Computed values

Crystal; Symmetry; System; Functional; Remark; Result
(010) AgGe2As3 surface; Cc; 6.1 Å film; MACE-MPA-0 (machine-learned potential); -; surface formation energy 0.42 J/m2
(100) Ti6RuFe surface; I4/mmm; 4.2 Å film; r2SCAN; -; "mean distance to the closest neighbouring atom 2.463 angstrom; slab thickness between the outermost nuclei 2.156 angstrom; smallest interatomic separation 2.339 angstrom"
Ti2NbC; -; (100) film, about 10 Å thick (on the ordered crystal's own axes), with Al for the outermost Ti; HSE12s; -; work function 4.36 eV
Fe2Co3Ni2; C2/m; (100) surface, 11.5 Å film; PBEsol; -; "electronic density of states near the Fermi level (within about 0.2 eV) 0.956 states/eV per atom; spin polarisation of the electronic states near the Fermi level -65.34 %; largest local magnetic moment (spin contribution) 2.969 μB"
Zr2Fe2In; P4/mbm; Mo substituting for Zr, 1 in 12; r2SCAN; -; "electronic density of states near the Fermi level (within about 0.4 eV) 0.702 states/eV per atom; spin polarisation of the electronic states near the Fermi level -10.29 %; total magnetization of the cell 19.75 μB; largest local magnetic moment (spin contribution) 2.212 μB"
SrPt3P; C2/m; K on the Sr site, 1 in 6; PBEsol; -; electronic density of states near the Fermi level (within about 0.4 eV) 0.392 states/eV per atom
ZrTiCu; P4/nmm; Ag on the Ti site, 1 in 8; r²SCAN+rVV10+SOC; doubtful: it includes the strain energy of another functional's geometry; energy of substitution 1.35 eV
BeZnSn2As4; I-42m; (100) surface, 11.5 Å film; r2SCAN; -; "mean distance to the closest neighbouring atom 2.395 angstrom; slab thickness between the outermost nuclei 10.54 angstrom; smallest interatomic separation 2.261 angstrom"